DFT results

## WC (P$\bar{6}$m2), Ir diffusing by the vacancy mechanism, substitutional on the W site, paired with a W vacancy, chemical potentials limited by the elemental phases or spontaneous vacancy formation, competing compounds neglected
r2SCAN results
remark: this method missed its lab check; diffusion in real samples may be far faster
activation energy for diffusion including vacancy formation in the tungsten-rich limit: 10.14 eV
activation energy for diffusion including vacancy formation in the carbon-rich limit: 9.68 eV

## C (Fd$\bar{3}$m), substitutional Sc, spin state with total moment 1 μB for defect charge 0 and 0 μB for defect charge -1
HSE06 results
remark: such values missed their lab check
emission linewidth at 0 K for electron capture by the 0 charge state: 0.21 eV

## NH$_3$-assisted hydrolysis of the Ge–H bond in GeH$_3$-H in aqueous solution, 1 M etchant, +3 explicit H2O, direct reaction, no adduct formed
ωB97M-V/SMD//B3LYP-D4 results
remark: this method missed its lab check; ωB97M-V's barriers for Ge and SiGe are far above those from measured etch rates
ΔG‡ component at 25 °C from the electronic energy in vacuum: 162.8 kJ/mol
continuum solvation contribution to ΔG‡ at 25 °C: -46.5 kJ/mol
ZPE contribution to ΔG‡ at 25 °C: -4.0 kJ/mol
thermal enthalpy part of the Gibbs energy barrier at 25 °C: -0.6 kJ/mol
entropic contribution (−TΔS‡) to the Gibbs free energy of activation at 25 °C: 39.3 kJ/mol

## TaCl$_5$ on hydroxylated β-Ga$_2$O$_3$(010) (5.8 terminal and 5.8 bridging OH per nm²), undissociated, 0.73 molecules/nm²
HSE06-D3//r²SCAN+rVV10 results
remark: not checked against measurements; a bond of the surface opens
energy of adsorption, negative when adsorption is favorable: -2.36 eV